TbWO4Br (space group No. 2) by r2SCAN -> stiffness coefficient c11 84.1 GPa, stiffness coefficient c12 8.8 GPa, stiffness coefficient c13 35.5 GPa, stiffness coefficient c22 123 GPa, stiffness coefficient c23 19.5 GPa, stiffness coefficient c33 116 GPa
Sc6AuAs2Se3 (space group No. 12) by r2SCAN -> stiffness coefficient c11 174 GPa, stiffness coefficient c12 35.4 GPa, stiffness coefficient c13 42.8 GPa, stiffness coefficient c22 151 GPa, stiffness coefficient c23 77.5 GPa, stiffness coefficient c33 140 GPa
CoInTiSe3 (space group No. 11) by r2SCAN -> stiffness coefficient c11 44.2 GPa, stiffness coefficient c12 9.9 GPa, stiffness coefficient c13 18.6 GPa, stiffness coefficient c22 92.8 GPa, stiffness coefficient c23 17.4 GPa, stiffness coefficient c33 67.9 GPa
CsCrCl3 (space group C2/c) by r²SCAN+U+rVV10 -> stiffness coefficient c46 0.4 GPa
CsNdO2 (space group No. 194) by r2SCAN -> stiffness coefficient c11 168 GPa, stiffness coefficient c12 54.9 GPa, stiffness coefficient c13 32.4 GPa, stiffness coefficient c33 125 GPa, stiffness coefficient c44 19.2 GPa
C10H8O6Zn (space group No. 15) by r²SCAN+rVV10 -> stiffness coefficient c46 -3.3 GPa
CaSn2Bi (space group No. 123) by r²SCAN+rVV10 -> stiffness coefficient c11 65.5 GPa, stiffness coefficient c12 45.5 GPa, stiffness coefficient c13 41.5 GPa, stiffness coefficient c33 61.1 GPa, stiffness coefficient c44 14.9 GPa, stiffness coefficient c66 30.5 GPa
ScAsO3 (space group No. 15) by r2SCAN -> stiffness coefficient c46 -0.5 GPa
SrIrAl11 (space group No. 12) by r2SCAN -> stiffness coefficient c44 44.3 GPa, stiffness coefficient c55 48.9 GPa, stiffness coefficient c66 59.3 GPa, stiffness coefficient c15 -0.8 GPa, stiffness coefficient c25 -11.5 GPa, stiffness coefficient c35 1.4 GPa
V5O12 (space group No. 14) by r²SCAN+U -> stiffness coefficient c46 0.6 GPa
Sc2W3O12 (space group No. 13) by r2SCAN -> stiffness coefficient c44 74.9 GPa, stiffness coefficient c55 61.3 GPa, stiffness coefficient c66 30.6 GPa, stiffness coefficient c15 17.7 GPa, stiffness coefficient c25 -9.3 GPa, stiffness coefficient c35 -8.6 GPa
Tb6RhBr10 (space group P-1) by r²SCAN+rVV10 -> stiffness coefficient c44 14.1 GPa, stiffness coefficient c55 12.3 GPa, stiffness coefficient c66 12.4 GPa, stiffness coefficient c14 1.2 GPa, stiffness coefficient c15 0.7 GPa, stiffness coefficient c16 -1.4 GPa
AgInGe2O6 (space group No. 15) by r2SCAN -> stiffness coefficient c44 34.9 GPa, stiffness coefficient c55 42.0 GPa, stiffness coefficient c66 32.3 GPa, stiffness coefficient c15 24.7 GPa, stiffness coefficient c25 25.9 GPa, stiffness coefficient c35 13.8 GPa
Sr2LaBiO6 (space group No. 12) by r2SCAN -> stiffness coefficient c11 193 GPa, stiffness coefficient c12 57.8 GPa, stiffness coefficient c13 94.8 GPa, stiffness coefficient c22 182 GPa, stiffness coefficient c23 95.8 GPa, stiffness coefficient c33 196 GPa
CrSbS3 (space group No. 11) by r²SCAN+rVV10 -> stiffness coefficient c46 0.3 GPa
Fe2Co3Ga (space group P-3m1) by r2SCAN -> stiffness coefficient c11 387 GPa, stiffness coefficient c12 133 GPa, stiffness coefficient c13 107 GPa, stiffness coefficient c33 409 GPa, stiffness coefficient c44 98.3 GPa, stiffness coefficient c14 38.7 GPa